[DFT-PBEsol] PdPtBr₆ (R3̄, rhombohedral) (remark: without LO-TO splitting): highest optical phonon frequency at Γ = 208 cm^-1